## cubic intermetallic CaMgYZn (space group F-43m, no. 216)
r2SCAN results
computed bandgap energy: 0.00 eV

## trigonal strontium yttrium sulfide SrY<sub>2</sub>S<sub>3</sub> (space group P-3m1, no. 164), (11-20) slab, 4.0 Å thick
HSE06 results
computed bandgap energy: 0.00 eV

## monoclinic NaAlP<sub>2</sub>Se<sub>6</sub> (space group C2, no. 5), nanosheet, 2-layer-thick film
HSE06+D3 results
computed bandgap energy: 3.06 eV

## intermetallic CaCu<sub>2</sub>Al, thin film exposing the (11-20) face, ≈10 Å thick, Al → Sn substitution at the outermost Al sites
HSE06 results
computed bandgap energy: 0.00 eV

## indium gallium nitride InGaN<sub>2</sub>, thin film exposing the (100) face, ~8 Å slab cut parallel to {11-20} of the hexagonal parent structure, with Y occupying the outermost In sites
r2SCAN results
computed bandgap energy: 1.38 eV

## tetragonal sodium tin selenide Na<sub>4</sub>SnSe<sub>4</sub> (space group P-42<sub>1</sub>c, no. 114), (001) slab, 14.5 Å thick
HSE06 results
computed bandgap energy: 2.56 eV
experiment: bulk Na4SnSe4 (tetragonal): band gap = 2.17 eV (single crystal)

## rhombohedral intermetallic IrCo (space group R-3m, no. 166), (10-11) slab, 4.5 Å thick
HSE12 results
computed bandgap energy: 0.00 eV

## RbK2OsO4 (space group #119), (100) slab, thickness t = 15.8 Å
WC results
computed bandgap energy: 0.00 eV

## rhombohedral tin sulfide SnS<sub>2</sub> (space group R-3m, no. 166), nanosheet, 2-layer-thick film
HSE06+D3 results
computed bandgap energy: 2.45 eV
experiment: SnS2 (P-3m1): band gap = 2.27 eV (monolayer)

## tetragonal barium ruthenium phosphide BaRuP (space group P4/nmm, no. 129), (100) slab, 4.0 Å thick
HSE06 results
computed bandgap energy: 0.00 eV

## nickel silver silicide Ni<sub>2</sub>AgSi, thin film exposing the (110) face, ~8 Å thick, indexed on the ordered crystal's axes, outermost Ag replaced by Cu
HSE06 results
computed bandgap energy: 0.00 eV

## Cu2C2N2SeS (space group Pm)
HSE06 results
computed bandgap energy: 3.27 eV

## rhombohedral intermetallic Ti<sub>2</sub>Co<sub>3</sub>Ir<sub>3</sub> (space group R-3m, no. 166)
optB88-vdW results
computed bandgap energy: 0.00 eV

## iron germanide Fe<sub>2</sub>Ge, thin film exposing the (110) face, ≈11 Å thick, Fe → Mn substitution at the outermost Fe sites
HISS results
computed bandgap energy: 0.00 eV

## monoclinic hafnium zirconium niobium nitride Hf<sub>2</sub>Zr<sub>2</sub>Nb<sub>3</sub>N<sub>7</sub> (space group C2/m, no. 12), (001) slab, 14.0 Å thick
HSE06 results
computed bandgap energy: 0.00 eV

## monoclinic intermetallic Rh<sub>4</sub>NiZn (space group C2/m, no. 12)
HSE06 results
computed bandgap energy: 0.00 eV

## rhombohedral magnesium mercury zinc sulfide MgHgZn<sub>2</sub>S<sub>4</sub> (space group R3m, no. 160)
r2SCAN results
computed bandgap energy: 1.41 eV

## monoclinic tin selenide SnSe<sub>3</sub> (space group P2<sub>1</sub>/m, no. 11), (100) slab, 16.8 Å thick
r2SCAN results
computed bandgap energy: 0.22 eV

## Mg3Sc2SiO8 (space group Cm)
LDA results
computed bandgap energy: 3.80 eV

## Y2Se3 (space group Fddd), (001) surface, 12.1 Å film
HISS results
computed bandgap energy: 2.95 eV

## Hg2AlGa3Se4 (space group Cm)
HSE06 results
computed bandgap energy: 1.90 eV

## monoclinic ReOF<sub>2</sub> (space group C2/m, no. 12)
HSE06 results
computed bandgap energy: 0.00 eV

## monoclinic Cu<sub>2</sub>AgTaSSe<sub>3</sub> (space group Cm, no. 8)
HSE06 results
computed bandgap energy: 2.43 eV

## orthorhombic rubidium copper vanadium sulfide Rb<sub>2</sub>CuVS<sub>4</sub> (space group Fddd, no. 70), (010) slab, 16.6 Å thick
HSE06 results
computed bandgap energy: 1.66 eV

## tetragonal intermetallic Ta<sub>3</sub>W<sub>5</sub> (space group P4/mmm, no. 123)
HISS results
computed bandgap energy: 0.00 eV

## orthorhombic strontium tungsten oxide SrWO<sub>4</sub> (space group Cmc2<sub>1</sub>, no. 36)
BEEF-vdW results
computed bandgap energy: 2.39 eV

## PdNi4, (100) film, about 7 Å thick ({211} on the underlying cubic axes), with Fe for the outermost Ni
PBEsol+SOC results
computed bandgap energy: 0.00 eV

## orthorhombic BaSrCa<sub>2</sub>Zn<sub>2</sub>N<sub>4</sub> (space group Amm2, no. 38)
HSE06 results
computed bandgap energy: 1.38 eV

## cubic intermetallic WCr<sub>3</sub> (space group Fm-3m, no. 225), (110) slab, 4.1 Å thick
HSE06 results
computed bandgap energy: 0.00 eV

## orthorhombic strontium tin sulfide SrSnS<sub>2</sub> (space group Pmn2<sub>1</sub>, no. 31), (010) slab, 11.8 Å thick
HSE12 results
computed bandgap energy: 1.13 eV

## trigonal vanadium copper phosphide V<sub>6</sub>CuP (space group P3, no. 143)
HSE06 results
computed bandgap energy: 0.00 eV

## orthorhombic intermetallic SrMgAu (space group Pnma, no. 62)
MS1 results
computed bandgap energy: 0.00 eV